* double perovskite IrLa2NaO6, (11-3) face, top layer O, then 2 O: r2SCAN Δz of surface O (positive away from the slab center) -0.16 angstrom
* C10H15CaNO9P2 [P-1], (010) surface, ending in H over O, 3 H, H2O2, H, C2H and CaC4HO4: r2SCAN+rVV10 Δz of surface H (positive away from the slab center) 0.07 angstrom
* Li4Ca2MgSi2N6 [C2/m], (11-1) surface, ending in Li over LiCaN: r2SCAN Δz of surface Li (positive away from the slab center) -0.21 angstrom
* Gd2W4O15 [P-1], (001) surface, ending in 2 O over 2 W: r2SCAN Δz of surface O (positive away from the slab center) 0.06 angstrom
* La5CuTi2O7S5 [Pnma], (101) surface, ending in S (out of LaS) over La (out of LaS) and OS: r2SCAN Δz of surface S (positive away from the slab center) 0.05 angstrom
* NaCl-type BaSe, (100) face, top layer BaSe, then BaSe: r2SCAN+rVV10 Δz of surface Ba (positive away from the slab center) -0.06 angstrom, Δz of surface Se (positive away from the slab center) -0.03 angstrom
* K3NS2O6·H2O [P-1], (010) surface, ending in OH over O: r2SCAN Δz of surface H (positive away from the slab center) 0.04 angstrom, Δz of surface O (positive away from the slab center) -0.07 angstrom
* HfTi4N4 [I4/m], (001) surface, ending in HfTi4N4 over HfTi4N4: r2SCAN Δz of surface N (positive away from the slab center) 0.10 angstrom, Δz of surface Ti (positive away from the slab center) -0.11 angstrom, Δz of surface Hf (positive away from the slab center) 0.00 angstrom
* cubic NbSrO3, (100) face, top layer a half-occupied layer of SrO, then NbO2: r2SCAN Δz of surface Sr (positive away from the slab center) -0.29 angstrom, Δz of surface O (positive away from the slab center) -0.10 angstrom
* BaZnAsF [P4/nmm], (101) surface, ending in Ba over ZnF: r2SCAN Δz of surface Ba (positive away from the slab center) -0.14 angstrom
* Ag2ZrSe2O6F2 [Cmce], (021) face, top layer a half-occupied layer of Ag2Se4, then O: r2SCAN Δz of surface Ag (positive away from the slab center) -1.45 angstrom
* SrPO3F [P2_1/c], (102) face, top layer F (out of SrPO2F), then SrPO2 (out of SrPO2F) and O: r2SCAN Δz of surface F (positive away from the slab center) -0.10 angstrom
* FeSr2O3Br [P4/nmm], (001) face, top layer Br, then Sr: r2SCAN+U+rVV10 Δz of surface Br (positive away from the slab center) 0.04 angstrom
* CdZnTeSe [Cc], (010) surface, ending in ZnSe over CdTe: r2SCAN+rVV10 Δz of surface Zn (positive away from the slab center) -0.59 angstrom, Δz of surface Se (positive away from the slab center) 0.13 angstrom
* ZrSe2O6 [P2_1/c], (001) face, top layer Se (out of SeO), then O, O (out of SeO), O, Zr, O, SeO, O, O, SeO and O: r2SCAN Δz of surface Se (positive away from the slab center) -0.25 angstrom
* NiAg2Ba2O2Se2 [I4/mmm], (105) face, top layer a half-occupied layer of O, then Ag: r2SCAN Δz of surface O (positive away from the slab center) -0.48 angstrom
* Ruddlesden-Popper TiSr2O4, (001) face, top layer O, then Sr: r2SCAN Δz of surface O (positive away from the slab center) -0.02 angstrom
* Al3Gd [R-3m], (0001) face, top layer Gd, then 3 Al: r2SCAN Δz of surface Gd (positive away from the slab center) 0.03 angstrom
* HoCoGa [Pnma], (100) surface, ending in Ho over Co: r2SCAN Δz of surface Ho (positive away from the slab center) -0.22 angstrom
* β-Zn2BaAs2 [I4/mmm], (101) face, top layer a half-occupied layer of Ba, then Zn: r2SCAN Δz of surface Ba (positive away from the slab center) -0.39 angstrom
* Lu2CaO4 [Pnma], (100) face, top layer Ca, then O: r2SCAN Δz of surface Ca (positive away from the slab center) -0.29 angstrom
* In2ZrSc [P4/mmm], (100) face, top layer a half-occupied layer of In, then ScZr: r2SCAN Δz of surface In (positive away from the slab center) -0.13 angstrom
* In3Pd5 [Pbam], (100) face, top layer Pd, then In: r2SCAN Δz of surface Pd (positive away from the slab center) -0.26 angstrom
* Zr8O3N [C2/m], (001) surface, ending in half a plane of O over 2 Zr: r2SCAN Δz of surface O (positive away from the slab center) -0.25 angstrom